Calculated properties

Q: What does DFT-PBEsol give for tetragonal Hf₃VNi₄ (P4/mmm, No. 123)?
A: The Young's modulus (Hill average) is 108.2 GPa, the elastic constant C11 is 194.5 GPa, the elastic constant C12 is 156.4 GPa, the elastic constant C13 is 147.3 GPa, the elastic constant C33 is 223.2 GPa and the elastic constant C44 is 49.34 GPa.

Task: estimate the DFT-PBEsol result for TiMnIrPt (Pmmm).
Answer: Young's modulus (Hill average) 311.3 GPa, Poisson's ratio (Hill average) 0.264, longitudinal speed of sound in a polycrystal 5.108 km/s, transverse speed of sound in a polycrystal 2.894 km/s and elastic Debye temperature 399.1 K

Task: estimate the DFT-PBEsol result for trigonal TaMoCo₄ (P-3m1, No. 164) (remark: doubtful: the cells may be in different spin or electronic states, so their differences needn't come from the stated change).
Answer: Young's modulus (Hill average) 319.8 GPa

Q: What does DFT-PBEsol give for orthorhombic Fe₃Pt₄In (Pmmm, No. 47)?
A: The Young's modulus (Hill average) is 225.1 GPa, the Poisson's ratio (Hill average) is 0.322, the longitudinal speed of sound in a polycrystal is 4.601 km/s, the transverse speed of sound in a polycrystal is 2.356 km/s and the elastic Debye temperature is 323.1 K.

Q: What does DFT-PBEsol give for hexagonal Mn₃PbGe₂ (P6/mmm, No. 191)?
A: The Young's modulus (Hill average) is 206.1 GPa, the elastic constant C11 is 263.3 GPa, the elastic constant C12 is 87.69 GPa, the elastic constant C13 is 72.85 GPa, the elastic constant C33 is 230.1 GPa and the elastic constant C44 is 76.15 GPa.

Q: What does DFT-r2SCAN give for tetragonal MgZrPd₂ (P4/mmm, No. 123) (remark: doubtful)?
A: The Young's modulus (Hill average) is 48.98 GPa.

Task: estimate the DFT-PBEsol result for tetragonal MnCdNi₂ (I4/mmm, No. 139).
Answer: Young's modulus (Hill average) 163.5 GPa, highest zone-centre vibration of the computed cell 252.3 cm⁻¹, Poisson's ratio (Hill average) 0.324, longitudinal speed of sound in a polycrystal 5.101 km/s, transverse speed of sound in a polycrystal 2.601 km/s and elastic Debye temperature 369.4 K

Q: What does DFT-PBEsol give for orthorhombic VMnIrCo (Pmmm, No. 47)?
A: The Young's modulus (Hill average) is 375.4 GPa, the Poisson's ratio (Hill average) is 0.262, the longitudinal speed of sound in a polycrystal is 6.083 km/s, the transverse speed of sound in a polycrystal is 3.455 km/s and the elastic Debye temperature is 501.0 K.

Q: What does DFT-PBEsol give for tetragonal Cr₂NiZn (P4/mmm, No. 123)?
A: The Young's modulus (Hill average) is 142.8 GPa, the highest zone-centre vibration of the computed cell is 297.3 cm⁻¹ and the Poisson's ratio (Hill average) is 0.357.

Task: estimate the DFT-PBEsol result for tetragonal FeCu₂Ga (P4/mmm, No. 123).
Answer: Young's modulus (Hill average) 196.3 GPa, elastic constant C11 226.7 GPa, elastic constant C12 146.3 GPa, elastic constant C13 130.1 GPa, elastic constant C33 239.4 GPa and elastic constant C44 98.57 GPa